r2SCAN ΔSCF on r2SCAN+rVV10 geometries predicts that a surface Al atom (bonded to 4 O; 3.0 Å below the adsorbate-free surface's top heavy atom) beside the adsorbed product of the step O-H* + InMe3 → O-InMe2* + CH4 on amorphous Al₂O₃ surface with OH at an areal density of 7.2 nm⁻² (adsorbate coverage of 0.90 per nm²) (remark: its lab check passed, but had no case like this; one small patch, and a learned potential made the glass; the surface is metastable, as it has a lower form; the product may have lower forms) has an Al 2p3/2 relative binding energy (substrate line set to zero) of 0.44 eV, an initial-state Al 2p3/2 chemical shift referenced to the substrate signal of 0.30 eV and a final-state (screening) contribution to the Al 2p3/2 binding energy shift from the substrate line of 0.14 eV.
PBEsol ΔSCF on r2SCAN+rVV10 geometries predicts that a surface Al atom (bonded to 3 N, and to O of the adsorbate; 1.9 Å below the adsorbate-free surface's top heavy atom; one of 2 alike) beside intact adsorbed acetic acid on (0001) surface of AlN with three fluorine atoms for every four outermost aluminum atoms (adsorbate coverage of 1.00 per nm²) (remark: its lab check passed, but had no case like this; the slab has an unscreened polarization field; the slab's own field lowers the top's lines by roughly 0.55 eV against the substrate's; a bond of the surface opens) has an Al 2p3/2 relative binding energy (substrate line set to zero) of 0.40 eV.